First-principles data

Calculations on RhCu [P4mm] with PBEsol yield a lowest optical phonon at the zone centre (negative if imaginary) of 85.37 cm⁻¹, a resistivity from phonons at 300 K (in the basal plane) of 14.17 μΩ cm, a resistivity from phonons at 300 K (along c) of 19.96 μΩ cm, an electron-phonon coupling constant λ of 0.294 and an electrons' mean free path at 300 K of 5.596 nm.
Calculations on V3Cu2 [I4/mmm] (at 6 GPa) with r²SCAN (remark: without LO-TO splitting) yield a top optical phonon of 330 cm-1.